Simulation summary

[r2SCAN] VF3, sheet: work function = 6.31 eV
[PET-OMat-S (machine-learned potential)] monoclinic NaGaSb (#12): shear modulus (Hill average) = 7.42 GPa, Young's modulus (Hill average) = 20.12 GPa, Poisson's ratio (Hill average) = 0.355, longitudinal speed of sound in a polycrystal = 2.844 km/s, transverse speed of sound in a polycrystal = 1.348 km/s, elastic Debye temperature = 146.9 K